Relaxed structures from a DFT study of the aqueous equilibrium [Ga(C3H2O4)2(H2O)2]⁻ + C3H2O4²⁻ ⇌ [Ga(C3H2O4)3]³⁻ + 2 H2O; ligand, in any protonation state: malonate

They can include metastable forms and fragments. Learned potentials proposed many of the starting structures.

A dissolved species (9 C, 1 Ga, 6 H and 12 O atoms, charge -3, singlet), relaxed in B3LYP-D4 in a continuum of water:
28
pbc="F F F"
Ga -0.246 -0.221 -0.122
O 1.481 0.233 -0.993
C 2.216 1.264 -0.763
O 3.301 1.448 -1.337
C 1.747 2.273 0.28
C 0.271 2.655 0.238
O -0.604 1.715 0.135
O -0.048 3.851 0.336
H 1.921 1.805 1.264
H 2.363 3.176 0.221
O 0.509 -0.319 1.713
C 1.434 -1.113 2.128
O 1.857 -1.089 3.294
C 2.049 -2.091 1.133
C 1.073 -2.831 0.223
O 0.145 -2.154 -0.36
O 1.216 -4.051 0.047
H 2.701 -1.494 0.473
H 2.676 -2.813 1.666
O -1.059 -0.237 -1.931
C -2.292 -0.035 -2.243
O -2.703 -0.112 -3.411
C -3.267 0.352 -1.136
C -3.176 -0.442 0.162
O -4.22 -0.82 0.715
O -2.011 -0.665 0.664
H -3.04 1.4 -0.875
H -4.292 0.314 -1.519

A dissolved species (9 C, 1 Ga, 6 H and 12 O atoms, charge -3, singlet), relaxed in B3LYP-D4 in a continuum of water:
28
pbc="F F F"
Ga -0.049 -0.046 -0.288
O -1.388 0.627 1.012
C -2.468 0.046 1.405
O -3.274 0.594 2.174
C -2.739 -1.379 0.938
C -2.504 -1.671 -0.54
O -1.431 -1.222 -1.093
O -3.331 -2.359 -1.159
H -2.04 -2.026 1.496
H -3.759 -1.669 1.212
O 1.303 1.196 0.465
C 1.329 2.481 0.381
O 2.266 3.157 0.832
C 0.141 3.191 -0.26
C -0.388 2.599 -1.562
O -0.543 1.323 -1.639
O -0.683 3.362 -2.496
H 0.381 4.249 -0.408
H -0.687 3.128 0.467
O 1.229 -0.775 -1.621
C 2.295 -1.462 -1.398
O 3.002 -1.907 -2.316
C 2.719 -1.699 0.047
C 1.621 -2.098 1.026
O 0.512 -1.443 1.004
O 1.835 -3.014 1.835
H 3.525 -2.44 0.076
H 3.126 -0.74 0.411

A dissolved species with 12 outer waters (9 C, 1 Ga, 30 H and 24 O atoms, charge -3, singlet), relaxed in B3LYP-D4 in a continuum of water:
64
pbc="F F F"
Ga -0.054 0.1 0.062
O 1.573 0.375 -1.031
C 2.384 1.368 -0.969
O 3.4 1.434 -1.684
C 2.111 2.481 0.035
C 0.666 2.937 0.149
O -0.265 2.062 0.209
O 0.419 4.16 0.212
H 2.391 2.081 1.025
H 2.757 3.338 -0.175
O 0.915 0.087 1.789
C 1.798 -0.762 2.187
O 2.298 -0.72 3.321
C 2.263 -1.831 1.208
C 1.186 -2.528 0.392
O 0.194 -1.856 -0.054
O 1.313 -3.746 0.144
H 2.916 -1.323 0.476
H 2.868 -2.576 1.735
O -1.097 0.003 -1.624
C -2.33 0.343 -1.791
O -2.908 0.251 -2.885
C -3.093 0.912 -0.603
C -2.924 0.18 0.719
O -3.929 -0.038 1.415
O -1.736 -0.162 1.083
H -2.709 1.934 -0.445
H -4.157 0.982 -0.851
O 5.083 3.612 -1.711
H 4.478 2.832 -1.686
H 5.873 3.294 -2.17
O -0.109 2.038 3.562
H -0.111 1.398 4.302
H 0.25 1.489 2.835
O -4.154 -1.47 3.733
H -4.665 -2.263 3.509
H -4.088 -0.96 2.887
O 3.399 -5.295 1.059
H 2.655 -4.733 0.736
H 3.239 -6.164 0.664
O -1.804 -1.068 -5.042
H -1.003 -1.437 -4.6
H -2.223 -0.556 -4.31
O 2.363 6.107 -0.007
H 1.674 5.407 0.08
H 1.937 6.911 0.324
O 0.275 -1.792 -3.385
H 0.176 -2.685 -2.981
H -0.14 -1.179 -2.744
O 0.004 -4.313 -2.213
H 0.455 -4.182 -1.343
H 0.527 -4.989 -2.669
O 0.195 -0.299 5.179
H -0.442 -0.807 4.619
H 1.029 -0.38 4.671
O -3.447 -3.12 -5.8
H -3.728 -2.903 -6.701
H -2.857 -2.369 -5.535
O -1.397 -1.708 3.415
H -2.344 -1.761 3.67
H -1.428 -1.166 2.596
O -2.283 4.76 0.294
H -2.325 5.718 0.431
H -1.318 4.552 0.281
